{"formula": "rock-salt MgO with 2 Ga for Mg and 1 Mg vacancy in 16 formula units", "case": "lowest arrangement found, stress-free, space group I4/mmm, pseudocubic axes a ≤ b ≤ c", "xc": "DFT-LDA", "remark": "the same calculation in PBEsol on the r2SCAN+rVV10 structure missed its lab check", "a-axis high-frequency permittivity ε∞": 3.25, "ε∞ along b": 3.25, "ε∞ along c": 3.30}
{"formula": "a-SnO2", "case": "one Ar atom, lowest-energy site in one cell, centered 2.06 Å from the nearest atom of the pristine glass, shortest contact Ar–O 2.70 Å", "xc": "rev-vdW-DF2 on r2SCAN+rVV10 geometries", "remark": "not checked against measurements; a learned potential made the glass; bonds of the glass change", "energy of solution from the gas phase (negative if energetically favourable) [eV]": 2.17}
{"formula": "amorphous InGaZnO4 generated with a cooling rate of 3 K/ps", "case": "O atom (bonded to 1 In, 1 Ga and 1 Zn; 3.24 Å from the defect) at an O vacancy holding one H (charge +1; as H on metal; the missing O was bonded to 1 In, 1 Ga and 1 Zn; nearest metals Ga at 1.9 Å, Zn at 1.9 Å, In at 2.2 Å, Ga at 3.5 Å and Ga at 3.5 Å)", "xc": "r2SCAN meta-GGA", "remark": "such values missed their lab check; a learned potential made the glass", "¹⁷O quadrupolar coupling constant C_Q [MHz]": 3.64, "asymmetry parameter η of the electric field gradient tensor": 0.36}
{"formula": "amorphous Ga-Zn-O with Ga:Zn = 5:1", "case": "O atom (bonded to 2 Ga and 1 Zn; 3.53 Å from the defect) at an O vacancy (charge +2; the missing O was bonded to 3 Ga; nearest metals Ga at 1.8 Å, Ga at 1.9 Å, Ga at 2.6 Å, Ga at 3.2 Å and Ga at 3.3 Å)", "xc": "LAK on r2SCAN geometries", "remark": "such values missed their lab check; a learned potential made the glass; includes a lasting rearrangement of the glass", "¹⁷O quadrupolar coupling constant C_Q [MHz]": 5.69}
{"formula": "amorphous In2O3", "case": "O atom (bonded to 4 In; to 3 In without the defect; 3.40 Å from the defect) at an O vacancy with one H 3.8 Å away (charge -1; as H on metal; the missing O was bonded to 3 In; the metals nearest to the vacant site are In at 1.8 Å, In at 1.9 Å, In at 2.2 Å, In at 3.5 Å and In at 3.5 Å)", "xc": "LAK on r2SCAN geometries", "remark": "such values missed their lab check; a learned potential made the glass; it may ionize in a larger cell; metals trap two of the electrons, and in HSE06 such forms are almost never as stable as charge +1", "¹⁷O quadrupolar coupling constant C_Q [MHz]": -2.59}
{"formula": "layered hexagonal (held flat) ZnO with Al on 4.17% of the cation sites and compensating vacancies on 2.08% of the cation sites", "case": "stress-free, one quasi-random Zn45Al2O48 cell", "xc": "DFT-LDA", "cell parameter a [angstrom]": 3.363, "cell parameter c [angstrom]": 4.404}
{"formula": "(101) face of α-cristobalite (SiO2) bearing 4.9 single silanols (≡Si–OH) per square nanometre", "case": "reaction O-H* + SiMe2(OMe)2 → O-SiMe2(OMe)* + MeOH (first ligand exchange), in-plane supercell area of 1.63 nm²", "xc": "RPBE//r2SCAN+rVV10", "remark": "not checked against measurements", "reactant adsorption energy (negative if bound) [eV]": -0.11, "reaction energy after byproduct desorption, relative to the separated reactants [eV]": -0.05, "reaction energy at the best site found, after byproduct desorption and relative to the separated reactants [eV]": -0.17, "E(adsorbed products before desorption) − E(separated reactants) [eV]": -0.29, "energy of desorption of the volatile reaction product [eV]": 0.24}
{"formula": "surface reaction SiH3N(CH3)2* → SiH2N(CH3)2* + H* on silicon-terminated NbSi2(10-12) precovered with 3.9 N(CH3)2/nm²", "case": "in-plane cell area 1.53 nm²", "xc": "RPBE//rev-vdW-DF2", "remark": "an adsorbed state may be short-lived; the layer rearranges into a higher form than its reference, and a lower one may exist; getting through the layer probably has a higher barrier; no saddle, as the path falls straight to the products; the reactant is unbound in this method, so this means little", "barrier along the proposed path, relative to the adsorbed reactant [eV]": 1.01}